Computed values

At the transition-state theory on ωB97M-V//r2SCAN+rVV10 level, the reaction Ru(chd)(CO)2* + H2 → Ru(chd)(CO)2(H2) (which leaves the surface) on β-Si3N4(0001) with 6.0 OH and 6.0 NH per nm², carrying the product of Ru(chd)(CO)3 → Ru(chd)(CO)2* + CO (1.50 nm² cell, gas at 10 Pa) (remark: not checked against measurements; the reference surface relaxed to a lower form; the slab has a lower form) shows an Arrhenius activation energy of the surface reaction starting from the adsorbed state at 250 °C of 0.43 eV, a decadic logarithm of the rate coefficient in s⁻¹ for reaction out of the adsorbed state at 250 °C of 8.2, a log10 k_r (reverse reaction, k_r in s⁻¹) at 250 °C of 7.4, an Arrhenius-form activation energy for release of the gaseous product from the surface at 250 °C of 0.51 eV, a log10 k_des (k_des in s⁻¹) for the gaseous product at 250 °C of 12.7 and a log10 γ (γ = reaction probability per collision) at 250 °C of -4.7.